A Ga atom (bonded to 3 N at 1.89 Å; 4.4 Å from the defect's centre; 1.0 Å into the Al0.25Ga0.75N from the interface at the metal face (0001) of Al0.25Ga0.75N) at interstitial H (charge +1; 1.8 Å into the amorphous Si3N4 from the interface at the metal face (0001) of Al0.25Ga0.75N) in a stack of Al₀.₂₅Ga₀.₇₅N capped with Si₃N₄ on its polar surfaces was studied in HSE (remark: one small model of the interface; includes a wider rearrangement of the stack; a bond of the stack has broken), where its ground-state IAO charge of Ga equals 0.92 e. Mg_2 on Ru(0001)-(2×2)-O (0.25 ML, hcp sites) (lowest form found, unreacted with the surface) was studied in RPBE (remark: the same calculation in r2SCAN+rVV10 missed its lab check; rests on an intact structure that is metastable against reacting with the surface), where its energy released per atom when isolated adatoms aggregate into the cluster (positive if exothermic) equals 0.07 eV, its detachment energy of one atom to an isolated adatom equals 0.14 eV, its excess energy per atom relative to the bulk metal equals -0.47 eV and its Eb/n relative to isolated gas-phase atoms (positive = bound) equals 1.80 eV.